Calculated properties

| formula | space group | functional | EFG tensor eigenvalue Vzz for Ir [×10²¹ V/m²] | EFG asymmetry (Ir) |
|---|---|---|---|---|
| Ir₆Mn₂B | Fm-3m | r2SCAN meta-GGA | -13.3 | 0.00 |